Calculated properties

Crystal & Case & Method & Remark & Result \\
\hline
non-crystalline Al$_{2}$O$_{3}$ with 7.2 surface OH groups per square nanometer & reaction O-H* + HfCl4 → O-HfCl3* + HCl at a full inhibitor layer of ethanol (bound by EtOH + OH* → C2H5O* + H2O; 5.4 per nm²), less one molecule per cell,, 1.11 nm² surface unit cell, gas-phase pressure of 10 Pa & transition-state theory on rev-vdW-DF2//r²SCAN+rVV10 & not checked against measurements; one patch of a glass that a learned potential made; the slab has a lower form; with estimated vibrations & log10 of the net turnover frequency in s⁻¹ at 150 °C, neglecting competing reactions 1.5; log10 of the net turnover frequency in s⁻¹ at 250 °C, neglecting competing reactions 2.2; log10 of the net turnover frequency in s⁻¹ at 350 °C, neglecting competing reactions 1.8 \\
amorphous indium gallium zinc oxide with an atomic ratio of In:Ga:Zn = 1:1:2 & O atom (bonded to 1 In, 1 Ga and 2 Zn; 3.29 Å from the defect) at interstitial H (charge +1; as a hydroxyl; nearest metals Zn at 2.2 Å, Zn at 2.5 Å, In at 2.6 Å, In at 2.8 Å and In at 2.8 Å) & HSE06 on r²SCAN geometries & such values missed their lab check; a learned potential made the glass & ¹⁷O quadrupole coupling constant (C_Q) 3.48 MHz \\
InGaZnO$_{4}$ (amorphous, quench rate = 3 K/ps) & In atom (with a share of the trapped electrons; neighbours O at 2.14, 2.22 and 2.39 Å; nearest metal Ga at 3.22 Å; 4.11 Å from the defect) at interstitial H (charge -1; as a hydroxyl; nearest metals Ga at 2.3 Å, Ga at 2.5 Å, In at 2.7 Å, In at 2.9 Å and Ga at 2.9 Å) & LAK on r²SCAN geometries & such values missed their lab check, which had only other elements; a learned potential made the glass; it may ionize in a larger cell; metals trap two of the electrons, and in HSE06 such forms are almost never as stable as charge +1; includes a lasting rearrangement of the glass; the sign means little, as η is near 1 & indium-115 quadrupolar coupling C_Q 256 MHz; quadrupole asymmetry parameter η 0.98 \\
an isolated pair of neutral He and Br atoms & lowest electronic state found, classical scattering by the repulsive part of the potential, by centre-of-mass energy & scalar-relativistic ωB97M-V & not checked against measurements & MTCS at 100 eV 1.46 Å²; MTCS at 300 eV 0.713 Å²; MTCS at 1000 eV 0.263 Å²; MTCS at 3000 eV 0.0938 Å² \\